DFT results

Calculations on Al2InAs2Sb (space group No. 44) with GGA-PBEsol (remark: doubtful) yield a hole conductivity effective mass (directional harmonic mean) of 0.404 mₑ.